Calculated properties

tetragonal TaNbN₂ in #123 by DFT-PBE → unit cell dimension a 3.128 Å, lattice parameter c 4.412 Å, theoretical density 11.61 g/cm3, mean nearest-neighbour distance 2.206 Å
rhombohedral Ga₃AlO₆ in #146, under biaxial strain of +2% in the (0001) plane by DFT-PBE → unit cell dimension a 5.101 Å, lattice parameter c 13.33 Å, theoretical density 5.510 g/cm3, mean nearest-neighbour distance 1.950 Å, shortest Al nearest-neighbour distance 1.922 Å, distance from Al to its farthest first-shell neighbor 2.004 Å
tetragonal LaMn₂Os₂B₄ in #77 by DFT-PBE → unit cell dimension a 7.419 Å, lattice parameter c 3.961 Å
orthorhombic CrZn₃As₂Cl₂ in #35 by DFT-PBEsol → unit cell dimension a 8.017 Å, cell length b 8.839 Å, lattice parameter c 4.430 Å, theoretical density 4.961 g/cm3, mean nearest-neighbour distance 2.427 Å, shortest Cr nearest-neighbour distance 2.438 Å
hexagonal KMo₂AgC₂ in #187, under uniaxial strain of +0.75% in the [0001] direction by DFT-PBE → unit cell dimension a 3.152 Å, lattice parameter c 11.04 Å, theoretical density 6.343 g/cm3, mean nearest-neighbour distance 2.327 Å, shortest K nearest-neighbour distance 2.917 Å, distance from K to its farthest first-shell neighbor 3.152 Å
trigonal Sb₂PI in #156, under 3 GPa pressure by r2SCAN+D3(BJ) → unit cell dimension a 3.895 Å, lattice parameter c 24.27 Å, theoretical density 6.272 g/cm3, mean nearest-neighbour distance 2.847 Å, shortest Sb nearest-neighbour distance 2.627 Å, distance from Sb to its farthest first-shell neighbor 3.246 Å
orthorhombic Ni₂GeSi in #31, under biaxial strain of +3% in the (001) plane by DFT-PBE → unit cell dimension a 3.496 Å, cell length b 5.501 Å, lattice parameter c 5.536 Å, theoretical density 6.803 g/cm3, mean nearest-neighbour distance 2.343 Å, shortest Ge nearest-neighbour distance 2.396 Å
trigonal Ga₃PAs₂ in #156 by DFT-PBE → unit cell dimension a 4.006 Å, lattice parameter c 9.811 Å, theoretical density 4.750 g/cm3, mean nearest-neighbour distance 2.433 Å
hexagonal WMo₂N₃ in #187, under uniaxial strain of -3% in the [0001] direction by DFT-PBEsol → unit cell dimension a 2.852 Å, lattice parameter c 16.53 Å, theoretical density 11.92 g/cm3, mean nearest-neighbour distance 2.141 Å, shortest Mo nearest-neighbour distance 2.135 Å, distance from Mo to its farthest first-shell neighbor 2.159 Å
orthorhombic Hf₃ZrO₈ in #65 by DFT-r2SCAN → unit cell dimension a 7.139 Å, cell length b 10.10 Å, lattice parameter c 3.570 Å, theoretical density 9.742 g/cm3, mean nearest-neighbour distance 2.180 Å, shortest Zr nearest-neighbour distance 2.195 Å
orthorhombic ZrHf₃Si₄ in #25 by DFT-PBE → unit cell dimension a 3.901 Å, cell length b 7.551 Å, lattice parameter c 4.856 Å, theoretical density 8.579 g/cm3, mean nearest-neighbour distance 2.717 Å, shortest Si nearest-neighbour distance 2.709 Å
WMoS₄, atomically thin sheet by DFT-PBE → unit cell dimension a 3.186 Å, cell length b 5.519 Å, mean nearest-neighbour distance 2.414 Å, separation of the outermost nuclei along the surface normal 3.133 Å